DFT results

Q: What does DFT-PBEsol give for wurtzite GaN doped with 50% Er on the cation sites (unstressed, disorder represented by a single Ga24Er24N48 quasirandom cell) (remark: not checked against measurements)?
A: The longitudinal acoustic velocity along c (open circuit) is 5.02 km/s.

Q: What does scalar-relativistic ωB97M-V give for an isolated pair of neutral N and La atoms (lowest electronic state found, head-on collision, by centre-of-mass energy) (remark: not checked against measurements)?
A: The minimum internuclear distance at a collision energy of 1 eV is 1.361 Å, the minimum internuclear distance at a collision energy of 3 eV is 1.327 Å, the minimum internuclear distance at a collision energy of 10 eV is 1.240 Å, the minimum internuclear distance at a collision energy of 30 eV is 1.104 Å, the minimum internuclear distance at a collision energy of 100 eV is 0.901 Å and the minimum internuclear distance at a collision energy of 300 eV is 0.676 Å.